DFT results

| Formula | Space group | Theory | n (λ = 589 nm, E at 34° to c) | b-axis refractive index at 589 nm | Refractive index at 589 nm in a direction 50° from the a axis |
|---|---|---|---|---|---|
| C18H20N2 | P2_1/c | r2SCAN+rVV10 shifted to the HSE06 gap | 1.67 | 1.81 | 2.02 |